{"compound": "MgBeTe2", "space_group": "I-42d", "method": "the Wannier-Mott model (on r²SCAN's masses and permittivity)", "remark": "by the Wannier-Mott model", "calculated exciton binding energy E_b accounted for in the optical band gap [eV]": 0.07}